DFT results

RPBE//rev-vdW-DF2 run on MoO2Cl adsorbed on Si-terminated Mo3Si(110) (remark: the same calculation in rev-vdW-DF2 missed its lab check) finished: adsorption energy E_ads (negative = bound) = -2.93 eV, formation energy relative to Mo(s), HCl(g), H2O(g) and H2(g) = -1.63 eV